WPt2 in Immm; RPBE + Boltzmann transport (remark: the same calculation in r2SCAN missed its lab check); ρ_ph along the a axis at 295 K: 9.86 μΩ·cm; phonon-limited electrical resistivity along b at 295 K: 20.9 μΩ·cm; ρ_ph along the c axis at 295 K: 38.7 μΩ·cm; orientationally averaged phonon-limited resistivity at 295 K: 17.1 μΩ·cm